Calculated properties

According to r²SCAN+rVV10, TiVNO7 (Pna21) has a volumetric mass density of 3.04 g/cm³, an energy relative to the most stable decomposition products of 75 meV atom⁻¹ and a cohesive energy per atom of 5.36 eV atom⁻¹.

As measured, MoGe2 (β, MoSi2 type, I4/mmm) has a density of 8.91 g/cm³ (X-ray). According to r²SCAN+rVV10, tetragonal molybdenum digermanide (no spin) has a volumetric mass density of 8.95 g/cm³, a cohesive energy per atom of 4.85 eV atom⁻¹ and a DOS at EF of 0.113 per eV per atom.

At the r²SCAN+rVV10 level, Y3BiO6 (R-3m) shows a volumetric mass density of 6.04 g/cm³, an energy relative to the most stable decomposition products of 171 meV atom⁻¹ and a cohesive energy per atom of 6.38 eV atom⁻¹.

At the r²SCAN+rVV10 level, monoclinic Nb2SiO7 (P21) shows a volumetric mass density of 4.09 g/cm³, an energy relative to the most stable decomposition products of 30 meV atom⁻¹ and a cohesive energy per atom of 6.77 eV atom⁻¹.

According to r²SCAN, cubic YPtB (P213) has a volumetric mass density of 9.84 g/cm³, a cohesive energy per atom of 6.28 eV atom⁻¹ and a DOS at EF of 0.311 per eV per atom.

At the r²SCAN level, orthorhombic ZrNiCu (Cmcm) (no spin) shows a volumetric mass density of 8.01 g/cm³, a cohesive energy per atom of 5.04 eV atom⁻¹ and a DOS at EF of 0.367 per eV per atom.

According to r²SCAN, triclinic SrTaSO7 (P1) has a volumetric mass density of 4.95 g/cm³, an energy relative to the most stable decomposition products of 173 meV atom⁻¹ and a cohesive energy per atom of 5.62 eV atom⁻¹.

According to r²SCAN, orthorhombic ZnSi2O5 (Cmme) has a volumetric mass density of 2.85 g/cm³, an energy relative to the most stable decomposition products of 34 meV atom⁻¹ and a cohesive energy per atom of 5.78 eV atom⁻¹.